Computed values

the gas-phase dissociative ionization e⁻ + Y(MeCp)3 → Y(MeCp)2⁺ + MeCp + 2 e⁻ was studied in B2GP-PLYP-D3(BJ)//ωB97X-D3(BJ) (remark: not checked against measurements), where its E$_{th}$ (thermochemical, 0 K) equals 8.78 eV.

Within B2GP-PLYP-D3(BJ)//ωB97X-D3(BJ), the gas-phase dissociative electron attachment e⁻ + AlMe2(NiPr2) → AlMe2⁻ + NiPr2 (remark: not checked against measurements) is found to have an E$_{th}$ (thermochemical, 0 K) of 3.19 eV.

the gas-phase ion-pair formation e⁻ + BMe(NEt2) → BMe⁺ + NEt2⁻ + e⁻ was studied in r2SCAN-D4//ωB97X-D3(BJ) (remark: not checked against measurements), where its E$_{th}$ (thermochemical, 0 K) equals 12.03 eV.

Within B2GP-PLYP-D3(BJ)//ωB97X-D3(BJ), the gas-phase reaction e + Pd(PF$_{3}$) → PF$_{3}$⁺ + Pd + 2e (remark: not checked against measurements) is found to have an E$_{th}$ (thermochemical, 0 K) of 13.36 eV.

dissociative electron capture by gaseous AuCl(PH$_{3}$) to give Au(PH$_{3}$)⁻ and atomic chlorine was studied in B2GP-PLYP-D3(BJ)//ωB97X-D3(BJ) (remark: not checked against measurements), where its E$_{th}$ (thermochemical, 0 K) equals 2.96 eV.

Within PBE0-D3(BJ)//ωB97X-D3(BJ), dissociative electron attachment to gas-phase CHClI$_{2}$ yielding I⁻ and CHClI (remark: not checked against measurements) is found to have an E$_{th}$ (thermochemical, 0 K) of -1.14 eV.

Within r2SCAN-D4//ωB97X-D3(BJ), the gas-phase ion-pair formation e⁻ + AlH(OiPr) → Al(OiPr)⁺ + H⁻ + e⁻ (remark: not checked against measurements) is found to have an E$_{th}$ (thermochemical, 0 K) of 9.29 eV.

the electron-induced heterolytic dissociation Ru(CO)$_{4}$(PH$_{3}$) → Ru(CO)$_{4}$⁻ + PH$_{3}$⁺ in the gas phase was studied in r2SCAN-D4//ωB97X-D3(BJ) (remark: not checked against measurements), where its E$_{th}$ (thermochemical, 0 K) equals 8.80 eV.

Within B2GP-PLYP-D3(BJ)//ωB97X-D3(BJ), the gas-phase dissociative electron attachment e⁻ + InHEt → InH + C2H5⁻ (remark: not checked against measurements) is found to have an E$_{th}$ (thermochemical, 0 K) of 1.21 eV.

Within ωB97M-V//ωB97X-D3(BJ), the gas-phase ion-pair formation e⁻ + CoCp(CO)(N2) → CoCp(CO)⁻ + N2⁺ + e⁻ (remark: not checked against measurements; the double hybrid and the other functionals disagree; a ground state's spin is unsure; spin-contaminated) is found to have an E$_{th}$ (thermochemical, 0 K) of 15.19 eV.

Within B2GP-PLYP-D3(BJ)//ωB97X-D3(BJ), the gas-phase ion-pair formation e⁻ + SnF4(AsH3) → SnF3(AsH3)⁺ + F⁻ + e⁻ (remark: not checked against measurements) is found to have an E$_{th}$ (thermochemical, 0 K) of 8.94 eV.

the gas-phase ion-pair formation e⁻ + SiCl(NHMe) → Si(NHMe)⁺ + Cl⁻ + e⁻ was studied in PBE0-D3(BJ)//ωB97X-D3(BJ) (remark: not checked against measurements), where its E$_{th}$ (thermochemical, 0 K) equals 7.70 eV.

the gas-phase dissociative electron attachment e⁻ + SnBr3I → SnBr3 + I⁻ was studied in r2SCAN-D4//ωB97X-D3(BJ) (remark: not checked against measurements), where its E$_{th}$ (thermochemical, 0 K) equals -0.75 eV.

Within r2SCAN-D4//ωB97X-D3(BJ), electron-impact ion-pair formation from gas-phase GeCl$_{2}$I giving GeCl$_{2}$⁺ and I⁻ (remark: not checked against measurements) is found to have an E$_{th}$ (thermochemical, 0 K) of 7.98 eV.

the gas-phase ion-pair formation e⁻ + MoH(CO)2 → Mo(CO)2⁺ + H⁻ + e⁻ was studied in CCSD(T)//ωB97X-D3(BJ) (remark: not checked against measurements; a large triples correction), where its E$_{th}$ (thermochemical, 0 K) equals 8.91 eV.

the gas-phase dissociative electron attachment e⁻ + MoO(acac)2 → MoO(acac)⁻ + acac (acac: acetylacetonato) was studied in r2SCAN-D4//ωB97X-D3(BJ) (remark: not checked against measurements), where its E$_{th}$ (thermochemical, 0 K) equals 2.94 eV.